Simulation summary

the tin antimonide SnSb7 (space group R3m) was studied in PBE, where its volume equals 32 Å³ per atom.

TiNbCN (space group P4/mmm) was studied in PET-OMat-S (machine-learned potential), where its volume equals 11 Å³ per atom.

Within PBEsol, Ta5NbRu6 (space group C2/m) (at 6 GPa) is found to have a density of states within about 0.4 eV of the Fermi level of 0.849 states/eV per atom.

Within PBEsol, the iron cobalt zinc carbide Fe3Co3Zn2C2 (space group P4mm) (+1% (001) biaxial strain) is found to have a lattice constant a of 3.743 Å, a lattice constant c of 7.383 Å, a density of 8.012 g/cm³, a mean distance to the nearest neighbour of 2.005 Å, a shortest distance from C to its first shell of neighbours of 1.835 Å and a longest distance from C to its first shell of neighbours of 1.872 Å.